DFT-LDA predicts that FeSi-type AlPt has a V/N of 14.2 A^3/atom.

r2SCAN+rVV10 gives VTlOBr3Cl (P1) a theoretical E_g^dir of 0.618 eV.

HSE06+D3(BJ) predicts that HfSeTe (P3m1) has a theoretical energy gap of 0.30 eV.

HSE06 hybrid DFT gives GaV (Cmcm) a V/N of 13.9 A^3/atom.

DFT (PBEsol) gives LiC2N2Br (C2/m) a D_calc of 2.380 g/cm3, a mean nearest-neighbour (NN) spacing of 1.469 Å, a length of lattice vector a of 6.012 Å, a c of 8.130 Å and a mean distance d_avg of the 6 nearest atoms from the Li site of 2.450 Å.

r2SCAN-L predicts that Ru4VTi3 (Im-3m) (remark: doubtful: it includes the strain energy of another functional's geometry) has a formation energy of -0.64 eV per atom.

HLE17 gives AgGa2PSe2 (I-4m2) a theoretical E_g^dir of 0.989 eV.

r2SCAN meta-GGA predicts that Al6P2AsSb3 (P3m1) ((11-20) plane strained biaxially by -3%) (remark: without LO-TO splitting) has a highest Γ-point phonon frequency of 461 cm^-1.

r2SCAN meta-GGA predicts that CuK2RbCsAs2 (R3m) has a total magnetic moment per atom of 0.14 Bohr magnetons per atom.

DFT (PBEsol) predicts that PbSe2 (I4/mcm) ([100] axis strained uniaxially by -0.75%) (remark: without LO-TO splitting) has a highest Γ-point phonon frequency of 259 cm^-1.

HSE06 hybrid DFT gives RbNaBr2 (R-3m) a K_0 of 16 GPa.

PBEsol+D3 gives AlAgB4 (Immm) a formation energy of 0.24 eV per atom.

HSE06 hybrid DFT predicts that HgPbF6 (R-3) (on the lattice of HgSnF6) (remark: without LO-TO splitting) has a highest Γ-point phonon frequency of 555 cm^-1.

HSE06 hybrid DFT predicts that HgPb4S3Se2 (I4mm) has a V/N of 26.8 A^3/atom.

PET-OMat-S (machine-learned potential) gives BaNa2S2 (I4/mmm) a V/N of 25.3 A^3/atom.

HSE06 hybrid DFT gives Ba3SrO3 (R3m) a formation energy of -2.13 eV per atom.